* porous low-k organosilicate glass (SiCOH) with two methyl groups per three Si atoms (simulated as Si27C18O45H54), one H2O molecule, at one cell's bottleneck, centred 2.4 Å from the nearest atom of the undisturbed glass, closest contact H to H 2.32 Å: r2SCAN on r2SCAN+rVV10 geometries (remark: the same calculation in r2SCAN+rVV10 missed its lab check on average over such films; the glass is a bond-switching model; one of the path's saddles is unconfirmed, so the barrier may be too low; a lower path may be missing) activation energy of permeability (peak of the lowest-barrier path across the glass, gas-phase reference) -0.11 eV, Ea for diffusion (highest transition state on the easiest route through the glass vs. the most stable site) 0.27 eV
* densified a-SiO2, one CO2 molecule, at one cell's bottleneck, in a ring of 10 Si and 10 O atoms, centred 1.97 Å from the nearest atom of the undisturbed glass, closest contact O to O 2.47 Å: r2SCAN on r2SCAN+rVV10 geometries (remark: not checked against measurements; the glass is a bond-switching model) activation energy of permeability (peak of the lowest-barrier path across the glass, gas-phase reference) 2.16 eV, Ea for diffusion (highest transition state on the easiest route through the glass vs. the most stable site) 2.09 eV